Q: What does r2SCAN give for the 197Au Mössbauer spectrum of CsAuSiH6 in P1?
A: The Au quadrupole splitting is -10.64 mm/s, the EFG tensor eigenvalue V_zz for Au is -100 ×10²¹ V/m² and the η_Q(Au) is 0.03.

Q: What does r2SCAN+rVV10 give for the cubic ThN(100)/cubic Cu3NbSe4(100) interface (remark: this method failed a lab check: work of separation)?
A: The ideal work of separation is 1.25 J/m².